Calculated properties

cubic CH4 (I-43m) by r2SCAN+D4 -> lattice energy 10.9 kJ/mol
C3H9O3NS (P212121) by r2SCAN+D4 -> lattice energy 309.7 kJ/mol
monoclinic C2Te2F6 (P21/c) by r2SCAN+D4 -> lattice energy 63.7 kJ/mol
monoclinic As4S5 (P21/m) by r2SCAN+rVV10 -> lattice energy 143.7 kJ/mol, lattice energy without the dispersion term 56.9 kJ/mol
monoclinic C6O3N6 (P21) by r2SCAN+D4 -> lattice energy 105.2 kJ/mol
monoclinic C6F8 (P21/c) by r2SCAN+D4 -> lattice energy 58.8 kJ/mol
monoclinic C2H6Te2 (C2/c) by r2SCAN+D4 -> lattice energy 74.6 kJ/mol